Simulation summary

PBEsol gives Ni4BSi (space group P4/mmm) a formation energy of -0.33 eV/atom.

r2SCAN predicts that NiLi8 (space group I4/mmm) has a formation energy of 0.08 eV/atom.

PBEsol predicts that MnZn₃Pt₁₂ (space group Im-3m) has a formation energy of -0.33 eV/atom.

SCAN predicts that Ti₂ReGa₂ (space group P4/mbm) (remark: doubtful: it includes the strain energy of another functional's geometry) has a formation energy of -0.50 eV/atom.

HSE06 gives Pt₂CuAl (space group P2/m) (remark: doubtful: it includes the strain energy of another functional's geometry) a formation energy of -0.61 eV/atom.

WC gives Au₆In₂Bi (space group C2/m) (remark: doubtful: it relaxed to a cell whose proportions differ from the given one's by over 8%) a formation energy of -0.04 eV/atom.

AM05 gives Ti6InBi (space group Pm-3) (remark: doubtful: it includes the strain energy of another functional's geometry) a formation energy of -0.15 eV/atom.

rev-vdW-DF2 gives PbMoSe₃Te (space group Pm) a formation energy of -0.17 eV/atom.

HSE06 predicts that Pd3Au3In2 (space group Pmmm) (remark: doubtful: it includes the strain energy of another functional's geometry) has a formation energy of -0.48 eV/atom.

PBEsol gives Ti₃Pd₃GeSi₂ (space group Imm2) a formation energy of -0.69 eV/atom.

r2SCAN gives Hg₂Be₄S₃Se₃ (space group P3m1) a formation energy of -0.68 eV/atom.

RPA@r2SCAN gives CuZnS₂ (space group P3m1) a formation energy of -0.61 eV/atom.